Simulation summary

Sc4AsSe4(110) surface in I4/m, 12.0 Å thin film by PBEsol => density of states N(E) averaged over approximately EF ± 0.2 eV 0.277 states/eV per atom
TiWGe2Si2 in F222 by r2SCAN => density of states N(E) averaged over approximately EF ± 0.4 eV 0.314 states/eV per atom, modulus of rigidity (Hill average) 108.7 GPa, Young's modulus (Voigt–Reuss–Hill average) 263.9 GPa, ν (Hill average) 0.214, isotropic aggregate VP 6.032 km s⁻¹, polycrystalline transverse sound velocity 3.637 km s⁻¹
NiCu3 in P4/mmm by r2SCAN => density of states N(E) averaged over approximately EF ± 0.4 eV 0.702 states/eV per atom
Ba4Au3 in R-3m by PBEsol => lowest ω_opt(Γ) (< 0 if imaginary) 37.71 cm-1
V3W3Cr2 in Immm, (010) surface, 10.7 Å film by HSE06 => WF 4.94 eV
MnCo4Al5 in P4/mmm by HSE06 => net magnetic moment μ 0.57 μB/atom
LaSeO3F(001) surface in P21/m, 13.4 Å thin film by HSE06 => average nearest-neighbour interatomic distance 1.900 Å, slab thickness d between the centres of the outermost atoms 12.26 Å, separation of the closest pair of atoms 1.682 Å
RhCo2Ni3Al6 in P4mm, Ga substituting for Al (site 4 of 6), 1 in 24 by PBEsol => cell parameter a 2.866 Å, length of lattice vector c 17.29 Å, ⟨d⟩ from the doped site to its 8 NNs 2.483 Å, relative variation of the volume per atom 0.036 %